{"compound": "adsorbate-free W(110)", "system": "surface W atom (bonded to 10 W, and to In of the adsorbate; level with the adsorbate-free surface's top heavy atom; one of 4 alike) beside reacted InMe3 (split into CH3In (on W) and 2 × CH3 (on W)), 0.88 nm⁻² coverage", "method": "r2SCAN+rVV10", "remark": "other products may be lower", "shortest bond length W-W [Å]": 2.66, "longest bond length W-W [Å]": 3.25, "bond length W-In (to the adsorbate) [Å]": 2.82}